Within r²SCAN+rVV10 with HSE06 band edges, the Rh(100)–1L MoS₂ interface (remark: this method failed a lab check: a barrier's change between two contacts, against spectra) is found to have an electron barrier of 0.880 eV and a hole barrier of 1.20 eV.

Within r²SCAN+rVV10 with HSE06 band edges, tetragonal AgIn₅Se₈(001) covered by cubic ZrIr₃(110) (remark: this method failed a lab check: a barrier's change between two metals on one substrate) is found to have an electron barrier of 0.511 eV and a hole barrier of 0.670 eV.

the TaS₂–1L InSe interface was studied in r²SCAN+rVV10 with HSE06 band edges (remark: this method failed a lab check: a barrier's change between two contacts, against spectra), where its electron barrier equals 1.77 eV and its hole barrier equals 0.637 eV.

the Pd(111)–anatase-structured TiO₂(001) interface was studied in r²SCAN+rVV10 with HSE06 band edges, where its electron barrier equals 0.665 eV. When Pd on TiO2 is measured, the Schottky barrier for electrons is 0.67 eV (initial value in air, before hydrogen exposure).

Within r²SCAN+rVV10 with HSE06 band edges, cubic Y₂O₃(110) covered by C49 ZrSi₂(001) (remark: this method failed a lab check: a barrier's change between two metals on one substrate) is found to have an electron barrier of 1.60 eV and a hole barrier of 4.08 eV.

Within r²SCAN+rVV10 with HSE06 band edges, zinc-blende AlSb(100) covered by orthorhombic CrB(010) (remark: this method failed a lab check: a barrier's change between two metals on one substrate) is found to have an electron barrier of 0.849 eV and a hole barrier of 0.706 eV.

Within r²SCAN+rVV10 with HSE06 band edges, cubic Ar(111) covered by hexagonal Sr(0001) (remark: this method failed a lab check: a barrier's change between two metals on one substrate) is found to have an electron barrier of 1.89 eV and a hole barrier of 8.52 eV.

Fm-3m Al(110) on R-3m SrCN2(01-12) was studied in r²SCAN+rVV10 with HSE06 band edges (remark: this method failed a lab check: a barrier's change between two metals on one substrate), where its electron barrier equals 0.894 eV and its hole barrier equals 3.51 eV.

cubic GeTe(110) covered by tetragonal Sn(100) was studied in r²SCAN+rVV10 with HSE06 band edges (remark: this method failed a lab check: a barrier's change between two metals on one substrate), where its electron barrier equals 0.286 eV and its hole barrier equals -0.00466 eV.

monoclinic Ag₂SiS₃(001) covered by cubic TiN(100) was studied in r²SCAN+rVV10 with HSE06 band edges (remark: this method failed a lab check: a barrier's change between two metals on one substrate), where its electron barrier equals 0.0486 eV and its hole barrier equals 2.46 eV.

the Ag(001)–V₂O₅(001) interface was studied in r²SCAN+rVV10 with HSE06 band edges, where its electron barrier equals 0.525 eV.

monoclinic Sc₂Si₂O₇(110) covered by cubic Ir(110) was studied in r²SCAN+rVV10 with HSE06 band edges (remark: this method failed a lab check: a barrier's change between two metals on one substrate), where its electron barrier equals 2.35 eV and its hole barrier equals 4.03 eV.

rhombohedral CuAlO₂(011̄2) covered by L12 HfIr₃(110) was studied in r²SCAN+rVV10 with HSE06 band edges (remark: this method failed a lab check: a barrier's change between two metals on one substrate), where its electron barrier equals 1.48 eV and its hole barrier equals 2.01 eV.

the Bi(0001)–1L PtTe₂ interface was studied in r²SCAN+rVV10 with HSE06 band edges (remark: this method failed a lab check: a barrier's change between two contacts, against spectra), where its electron barrier equals 0.445 eV and its hole barrier equals 0.206 eV.

cubic GaSb(110) covered by tetragonal Mo₂B(101) was studied in r²SCAN+rVV10 with HSE06 band edges (remark: this method failed a lab check: a barrier's change between two metals on one substrate), where its electron barrier equals 0.525 eV and its hole barrier equals 0.0894 eV.

Within r²SCAN+rVV10 with HSE06 band edges, tetragonal Ba₂SnO₄(001) covered by orthorhombic AuSn₄(010) (remark: this method failed a lab check: a barrier's change between two metals on one substrate) is found to have an electron barrier of 1.44 eV and a hole barrier of 2.98 eV.

Within r²SCAN+rVV10 with HSE06 band edges, trigonal MgAl₂C₂(101̄1) covered by tetragonal Hf₂Ge(101) (remark: this method failed a lab check: a barrier's change between two metals on one substrate) is found to have an electron barrier of 1.33 eV and a hole barrier of 1.20 eV.

rhombohedral Ga₂O₃(0001) covered by MAX-phase Zr₂InN(0001) was studied in r²SCAN+rVV10 with HSE06 band edges (remark: this method failed a lab check: a barrier's change between two metals on one substrate), where its electron barrier equals 0.553 eV and its hole barrier equals 4.08 eV.

cubic GaN(110) covered by cubic ThN(111) was studied in r²SCAN+rVV10 with HSE06 band edges (remark: this method failed a lab check: a barrier's change between two metals on one substrate), where its electron barrier equals 0.850 eV and its hole barrier equals 2.15 eV.

cubic GaP(111)B covered by delafossite PtCoO₂(0001) was studied in r²SCAN+rVV10 with HSE06 band edges (remark: this method failed a lab check: a barrier's change between two metals on one substrate), where its electron barrier equals 1.27 eV and its hole barrier equals 0.945 eV.

Within r²SCAN+rVV10 with HSE06 band edges, chalcopyrite CaGeN₂(001) covered by orthorhombic CuTe(001) (remark: this method failed a lab check: a barrier's change between two metals on one substrate) is found to have an electron barrier of 2.40 eV and a hole barrier of 1.61 eV.

Within r²SCAN+rVV10 with HSE06 band edges, the W(110)–baddeleyite-structured HfO₂(1̄11) interface is found to have an electron barrier of 1.85 eV.

tetragonal InGaAs₂(112) [zincblende (110)] covered by cubic Ir₃Ge₇(110), lattice match 3 was studied in r²SCAN+rVV10 with HSE06 band edges (remark: this method failed a lab check: a barrier's change between two metals on one substrate), where its electron barrier equals 0.0425 eV and its hole barrier equals 0.517 eV.

the Rh(111)–β-gallia-structured Ga₂O₃(010) interface was studied in r²SCAN+rVV10 with HSE06 band edges, where its electron barrier equals 1.40 eV.

tetragonal SnO₂(110) covered by TiSi₂(111) [Fddd] was studied in r²SCAN+rVV10 with HSE06 band edges (remark: this method failed a lab check: a barrier's change between two metals on one substrate), where its electron barrier equals -0.253 eV and its hole barrier equals 3.11 eV.

cubic CdTe(110) covered by bcc Mo(110) was studied in r²SCAN+rVV10 with HSE06 band edges (remark: this method failed a lab check: a barrier's change between two metals on one substrate), where its electron barrier equals -0.0771 eV and its hole barrier equals 1.37 eV. Measurements on Mo on CdTe find a Schottky barrier for holes of 0.51 eV (film, back contact of CdTe solar cell, highest value found, J-V-T).

Within r²SCAN+rVV10 with HSE06 band edges, cubic ZnS(110) covered by cubic TiC(100) (remark: this method failed a lab check: a barrier's change between two metals on one substrate) is found to have an electron barrier of 1.92 eV and a hole barrier of 1.49 eV.

Within r²SCAN with HSE06 band edges, Ho deposited on CdS(101̄0) (remark: this method failed a lab check: a barrier's change between two contacts on one III–V crystal; this method failed a lab check: a barrier's change between two nitrides or other such compounds on Si or Ge; 4f levels left out) is found to have an electron barrier of -0.250 eV and a hole barrier of 2.41 eV.

cubic GaAs(111)B covered by rhombohedral PtTe(0001) was studied in r²SCAN+rVV10 with HSE06 band edges (remark: this method failed a lab check: a barrier's change between two metals on one substrate), where its electron barrier equals 1.31 eV and its hole barrier equals 8.74e-05 eV.

Im-3m W(110) on P42/nmc ZrO2(100) was studied in r²SCAN+rVV10 with HSE06 band edges (remark: this method failed a lab check: a barrier's change between two metals on one substrate), where its electron barrier equals 1.31 eV and its hole barrier equals 4.38 eV.

Sb deposited on CdSe(0001) was studied in r²SCAN with HSE06 band edges (remark: this method failed a lab check: a barrier's change between two contacts on one III–V crystal; this method failed a lab check: a barrier's change between two nitrides or other such compounds on Si or Ge), where its electron barrier equals -0.570 eV and its hole barrier equals 1.98 eV.

Within r²SCAN+rVV10 with HSE06 band edges, cubic GaAs(110) covered by δ-NbN(100) (remark: this method failed a lab check: a barrier's change between two metals on one substrate) is found to have an electron barrier of 0.975 eV and a hole barrier of 0.330 eV. Measurements on NbN on GaAs find a Schottky barrier for electrons of 0.73 eV (n-type, after 800 C 10 s anneal, I-V).